First-principles data

compound & space group & functional & mass per unit volume [g/cm³] & cohesive energy E$_c$ [eV per atom] & N(E$_F$) [per eV per atom] & expt. \\
\hline
SrSi & I41/acd & r²SCAN & 3.43 & 3.66 & 0.022 & SrSi (CrB type (CaSi isotype), Cmcm): density 3.47 g/cm³ (single crystal, X-ray density) \\